Computed values

According to GGA-PBEsol, tetragonal Li2PdH4 (I4/mmm) has a formation energy of -0.3 eV/atom.
At the PET-OMat-S (machine-learned potential) level, tetragonal CaNi2As2 (I4/mmm) shows a formation energy of -0.7 eV/atom.
At the PET-OMat-S (machine-learned potential) level, a two-dimensional (2D) nanosheet of CoNi2Cl6 shows a formation energy of -0.8 eV/atom.
According to GGA-PBEsol, Ru2PtNiAl4 (Pm) (remark: doubtful: it includes the strain energy of another functional's geometry) has a formation energy of -0.4 eV/atom.
At the PBE+D3 level, InGaAl2Sb4 (Amm2) (remark: doubtful: it includes the strain energy of another functional's geometry) shows a formation energy of -0.1 eV/atom.
At the DFT-LDA level, Ru3Ir2Co (C2/m) (remark: doubtful: it includes the strain energy of another functional's geometry) shows a formation energy of 0.0 eV/atom.
According to MACE-MPA-0 (machine-learned potential), tetragonal Sn2Mg3As2O2 (I4/mmm) has a formation energy of -0.9 eV/atom.
According to PET-OMAD-S (machine-learned potential), tetragonal HgZn4As3 (P4/mmm) has a formation energy of 0.0 eV/atom.
According to DFT-LDA, Nb2MoWFe8 (P3m1) (remark: doubtful: it includes the strain energy of another functional's geometry) has a formation energy of -0.2 eV/atom.
According to GGA-PBE, TiVSi4 (Amm2) has a formation energy of -0.4 eV/atom.
According to revPBE, rhombohedral SrCaIr3O8 (R3m) (remark: doubtful: it includes the strain energy of another functional's geometry) has a formation energy of -1.5 eV/atom.
At the r²SCAN level, monoclinic LaBi3O8 (Cm) shows a formation energy of -1.6 eV/atom.
According to GGA-PBE, orthorhombic MoCr2Sn6 (C222) (remark: not the ground state) has a formation energy of 0.3 eV/atom.
At the r²SCAN level, rhombohedral NiFe (R-3m) (remark: doubtful: it includes the strain energy of another functional's geometry) shows a formation energy of 0.2 eV/atom.
According to GGA-PBE, trigonal TiMoN2 (P-3m1) (remark: doubtful: it includes the strain energy of another functional's geometry) has a formation energy of -1.0 eV/atom.
According to GGA-PBE, monoclinic ordered Sc0.4In0.4Ga0.2N (Cm) (remark: doubtful: it includes the strain energy of another functional's geometry) has a formation energy of -0.6 eV/atom.
At the PBE+U level, ScMn4B3O10 (Cm) shows a formation energy of -2.7 eV/atom.
According to AM05, orthorhombic GeSi2S6 (C222) (remark: doubtful: it includes the strain energy of another functional's geometry) has a formation energy of -0.3 eV/atom.
At the GGA-PBEsol level, cubic BaTiO3 (Pm-3m) (started as Pmmm) shows a formation energy of -3.2 eV/atom. As measured, BaTiO3 (P4mm) has a formation enthalpy of -1647 kJ/mol (298 K).
According to DFT-LDA, trigonal ordered Ge0.5SiSn0.5C (P3m1) (remark: doubtful: it includes the strain energy of another functional's geometry) has a formation energy of 0.1 eV/atom.
At the GGA-PBE level, trigonal Ru2NiGe2Si (P3m1) (remark: doubtful: it includes the strain energy of another functional's geometry) shows a formation energy of -0.1 eV/atom.
According to PET-OMat-S+D3(BJ) (machine-learned potential), trigonal ordered VSnS3.5Se0.5 (P3m1) has a formation energy of -0.6 eV/atom.
At the PET-MAD-S 1.6 (machine-learned potential) level, trigonal InGa2P2As (P3m1) shows a formation energy of -0.4 eV/atom.
According to DFT-LDA, hexagonal CaMnS3 (P63mc) (remark: doubtful: it includes the strain energy of another functional's geometry) has a formation energy of -1.2 eV/atom.